First-principles data

crystal, symmetry, theory, remark, magnetic moment per atom [μ_B/atom]
Sr2Pt2H (strontium platinum hydride), P-6m2, r2SCAN, -, 0.00
DyCoGe3 (dysprosium cobalt germanide), I4mm, r2SCAN, 4f moments left out, 0.00
LuNiAs (lutetium nickel arsenide), F-43m, r2SCAN, -, 0.00
Ba2PdAu, Pmn21, r2SCAN, -, 0.00
Os-Rh compound OsRh3, R-3m, PBE, -, 0.00
RbAs4O6I, P6/mmm, r2SCAN+rVV10, -, 0.00
Pa-Al compound Pa3Al, I4/mmm, r2SCAN+rVV10, -, 0.00
Pb2HgCdF8 (lead mercury cadmium fluoride), P4/mmm, r2SCAN, -, 0.00
ScCu2Si2 (scandium copper silicide), I4/mmm, BEEF-vdW, -, 0.00
Hf-Rh-Al compound Hf2RhAl3, R-3m, r2SCAN+rVV10, -, 0.00
TlCuHfSe3 (thallium copper hafnium selenide), Cmcm, r2SCAN+rVV10, -, 0.00
HfWAs4 (hafnium tungsten arsenide), Cm, r2SCAN+rVV10, -, 0.00
chalcopyrite MgSiAs2, -, r2SCAN, -, 0.00
L21 AlNi2Sc, -, r2SCAN, -, 0.00
Tm-Pt-In compound TmPtIn, P-62m, r2SCAN, 4f moments left out, 0.00
PdAuZnGa, P4/nmm, r2SCAN, -, 0.00